First-principles data

1. barium dichloride, film with its surfaces parallel to the (10-10) planes, ca. 14 Å thick: PBE+D3(BJ) electron affinity 2.20 eV
2. Ba2H3NO6 (P-62m), neutral Ba vacancy, 24-atom cell: DFT (PBEsol) avg. 1NN radial relaxation around the defect (+ outward, − inward) -0.178 Å, largest atomic shift in the host crystal 0.481 Å
3. HfSSe (P3m1): PBE+D3(BJ) cell volume per atom 22.9 A^3/atom
4. Cu2HfSc (110) surface (P4/mmm), 4.5 Å thick layer: DFT (PBE) density of electronic states g(E) within roughly 0.2 eV on either side of the Fermi level 1.289 states/eV per atom
5. AlGaP2 (Pm): DFT (PBEsol) average distance from Al to its 4 nearest neighbors 2.364 Å
6. rock-salt potassium hydride (001) surface, 11.2 Å thick layer: DFT (PBEsol) VBM depth below vacuum 3.82 eV
7. Ni2FeBe (110) surface (P4/mmm), 5.4 Å thick layer: DFT (PBE) electron work function 4.76 eV
8. Mo3WN4 (P-6m2), carbon atom occupying a nitrogen lattice site (C_N) (next to 3 Mo and 3 W), sublattice concentration 1/16: DFT (PBEsol) density of electronic states g(E) within roughly 0.4 eV on either side of the Fermi level 0.371 states/eV per atom